When rhombohedral CsRb$_4$CuSb$_2$ [R$\bar{3}$m, rhombohedral] is calculated with optB88-vdW, the alloy formation enthalpy from the R$\bar{3}$m parent compounds Cs$_5$CuSb$_2$ and Rb$_5$CuSb$_2$ is -8.758 meV per atom.